First-principles data

Q: What does DFT (PBEsol) give for S solutes at the symmetric Σ11 (332)[1-10] tilt boundary in fcc Cu (0.83 solute atoms per nm²) (remark: the same calculation in r2SCAN missed its lab check)?
A: The segregation energy at the most stable site, relative to the most stable site in bulk Cu (negative = bound) is -0.63 eV.